{"compound": "GaSb", "measured": "bulk modulus = 56.5 GPa", "method": "optB86b-vdW", "bulk elastic modulus [GPa]": 48}
{"compound": "tetragonal NiMnInAl", "space_group": "P4mm", "system": "m/n superlattice, m = 1, n = 1", "method": "DFT-LDA", "electronic DOS in a window of about ±0.4 eV centered on the Fermi energy [states/eV per atom]": 0.543, "spin polarization ratio near the Fermi energy [%]": -13.80, "max. atomic spin moment ms [Bohr magnetons]": 3.123}
{"compound": "tetragonal AgNaCl2", "space_group": "P4/mmm", "system": "m/n superlattice, m = 1, n = 1", "method": "r2SCAN meta-GGA", "V/N [Å^3/atom]": 21.4}
{"compound": "RbNaLi2Se4", "space_group": "P-6m2", "system": "3 + 3 superlattice", "method": "HSE06@PBE", "calculated band gap [eV]": 1.40}